| Formula | Theory | Density of electronic states g(E) within roughly 0.4 eV on either side of the Fermi level [states/eV per atom] |
|---|---|---|
| A15 IrTi3 | DFT (r2SCAN) | 1.232 |